At the PET-MAD-S 1.6+D3(BJ) (machine-learned potential) level, BSi2P in I-42d (uniaxial strain ε = -1.2% along [100]) shows an energy relative to the unstrained cell of 0.999 meV/atom and a uniaxial stress, positive in tension of -1.826 GPa.

According to DFT (PBEsol), InGa6P7 in R3m (+2% biaxial strain in the (0001) plane) has an energy relative to the unstrained cell of 9.078 meV/atom and a mean in-plane stress, positive in tension of 3.377 GPa.